Simulation summary

According to r²SCAN+rVV10, an isolated slab of 8 cation layers cleaved from bulk Fm-3m fluorite CeO$_2$ parallel to (110) (NH groups replacing surface oxygen one for one, 2 per 42 Å² on each face) (remark: not checked against measurements) has a cation layer 1 effective coordination number (layers numbered from the surface, mean of top and bottom) of 6.0, a cation layer 2 effective coordination number (layers numbered from the surface, mean of top and bottom) of 7.9, a cation layer 3 effective coordination number (layers numbered from the surface, mean of top and bottom) of 8.0 and a cation layer 4 effective coordination number (layers numbered from the surface, mean of top and bottom) of 8.0.
At the r²SCAN+rVV10 level, a freestanding (101)-oriented HfO$_2$ thin film 8 cation layers thick, cut from the ferroelectric orthorhombic Pca2_1 phase (polar axis along c, 5 H$_2$O adsorbed on each surface per 36 Å² cell) (remark: not checked against measurements; it may have no barrier to the lower form; only metastable) shows an eff. coordination no., cation layer 1 from the positive-polarization side of 6.6, an eff. coordination no., cation layer 2 from the positive-polarization side of 6.6, an eff. coordination no., cation layer 3 from the positive-polarization side of 6.7, an eff. coordination no., cation layer 4 from the positive-polarization side of 6.5, an eff. coordination no., cation layer 5 from the positive-polarization side of 6.6 and an eff. coordination no., cation layer 6 from the positive-polarization side of 6.5.
According to r²SCAN+rVV10, a freestanding (001)-oriented ZrO$_2$ thin film 6 cation layers thick, cut from the ferroelectric orthorhombic Pca2_1 phase (c as the polar axis, each termination takes up 4 H$_2$O per cell of area 27 Å², terminations named for their as-cleaved polarity) (remark: not checked against measurements; the film left that phase as it relaxed, and what it became depends on the search) has an eff. coordination no., cation layer 1 from the positive-polarization side of 6.7, an eff. coordination no., cation layer 2 from the positive-polarization side of 6.7, an eff. coordination no., cation layer 3 from the positive-polarization side of 6.7, an eff. coordination no., cation layer 4 from the positive-polarization side of 6.7, an eff. coordination no., cation layer 5 from the positive-polarization side of 6.7 and an eff. coordination no., cation layer 6 from the positive-polarization side of 6.8.
According to r²SCAN+rVV10, a free-standing (001) film of 8 cation layers cut from anatase (I41/amd) TiO2 (bare) (remark: not checked against measurements) has a cation layer 1 effective coordination number (layers numbered from the surface, mean of top and bottom) of 4.2, a cation layer 2 effective coordination number (layers numbered from the surface, mean of top and bottom) of 6.0, a cation layer 3 effective coordination number (layers numbered from the surface, mean of top and bottom) of 6.0 and a cation layer 4 effective coordination number (layers numbered from the surface, mean of top and bottom) of 6.0.
At the r²SCAN+rVV10 level, a freestanding (010)-oriented Hf$_{0.5}$Zr$_{0.5}$O$_2$ thin film 2 cation layers thick, cut from the ferroelectric orthorhombic Pca2_1 phase (bare faces, alternately stacked Hf and Zr planes, polar direction parallel to c) (remark: not checked against measurements; the film left that phase as it relaxed, and what it became depends on the search) shows a cation layer 1 effective coordination number (layers numbered from the surface, mean of top and bottom) of 5.3.
At the r²SCAN+rVV10 level, a (001)-oriented freestanding β-Ga$_2$O$_3$ (C2/m) film 6 cation layers thick (indexed on a 12.2 × 3.0 × 5.8 Å cell, 2×1 cell, with 1 × (3 O replaced by 2 N) on each face per 37 Å² cell) (remark: not checked against measurements) shows a cation layer 1 effective coordination number (layers numbered from the surface, mean of top and bottom) of 3.6, a cation layer 2 effective coordination number (layers numbered from the surface, mean of top and bottom) of 4.8 and a cation layer 3 effective coordination number (layers numbered from the surface, mean of top and bottom) of 4.9.
According to r²SCAN+rVV10, a free-standing (110)-cut membrane of rutile-structured SnO$_2$ (P42/mnm) comprising 4 cationic layers (ε$_{xx}$ = ε$_{yy}$ = -2%, clean slab) (remark: not checked against measurements) has a cation layer 1 effective coordination number (layers numbered from the surface, mean of top and bottom) of 5.4 and a cation layer 2 effective coordination number (layers numbered from the surface, mean of top and bottom) of 6.0.
At the r²SCAN+rVV10 level, a freestanding (100)-oriented film of rocksalt ZnO (Fm-3m, 4 cation layers thick) (no adsorbates) (remark: not checked against measurements) shows a cation layer 1 effective coordination number (layers numbered from the surface, mean of top and bottom) of 5.0 and a cation layer 2 effective coordination number (layers numbered from the surface, mean of top and bottom) of 6.0.
At the r²SCAN+rVV10 level, a freestanding (110)-oriented film of rocksalt AlN (Fm-3m, 16 cation layers thick) (no adsorbates) (remark: not checked against measurements) shows a cation layer 1 effective coordination number (layers numbered from the surface, mean of top and bottom) of 3.9, a cation layer 2 effective coordination number (layers numbered from the surface, mean of top and bottom) of 5.8, a cation layer 3 effective coordination number (layers numbered from the surface, mean of top and bottom) of 6.0, a cation layer 4 effective coordination number (layers numbered from the surface, mean of top and bottom) of 6.0, a cation layer 5 effective coordination number (layers numbered from the surface, mean of top and bottom) of 6.0 and a cation layer 6 effective coordination number (layers numbered from the surface, mean of top and bottom) of 6.0.
At the r²SCAN+rVV10 level, a freestanding (110)-oriented film of GeO$_2$ in the α-PbO$_2$ structure (Pbcn, 4 cation layers thick) (indices defined for lattice constants 4.3, 5.3, 4.8 Å, nothing adsorbed) (remark: not checked against measurements) shows a cation layer 1 effective coordination number (layers numbered from the surface, mean of top and bottom) of 5.4 and a cation layer 2 effective coordination number (layers numbered from the surface, mean of top and bottom) of 5.9.
According to r²SCAN+rVV10, the 12-cation-layer α-Al$_2$O$_3$(10$\bar{1}$0) slab (corundum, R$\bar{3}$c) in vacuum (indexed with a = 4.8 Å, b = 4.8 Å, c = 13.0 Å, clean slab biaxially strained by -2%) (remark: not checked against measurements) has a cation layer 1 effective coordination number (layers numbered from the surface, mean of top and bottom) of 3.9, a cation layer 2 effective coordination number (layers numbered from the surface, mean of top and bottom) of 4.8, a cation layer 3 effective coordination number (layers numbered from the surface, mean of top and bottom) of 5.3, a cation layer 4 effective coordination number (layers numbered from the surface, mean of top and bottom) of 5.8, a cation layer 5 effective coordination number (layers numbered from the surface, mean of top and bottom) of 5.8 and a cation layer 6 effective coordination number (layers numbered from the surface, mean of top and bottom) of 5.8.
According to r²SCAN+rVV10, a free-standing (110) film of 5 cation layers cut from zinc blende (F-43m) GaN (indexed on a 4.5 × 4.5 × 4.5 Å cell, bare) (remark: not checked against measurements) has a cation layer 1 effective coordination number (layers numbered from the surface, mean of top and bottom) of 2.9, a cation layer 2 effective coordination number (layers numbered from the surface, mean of top and bottom) of 4.0 and a cation layer 3 effective coordination number (layers numbered from the surface, mean of top and bottom) of 4.0.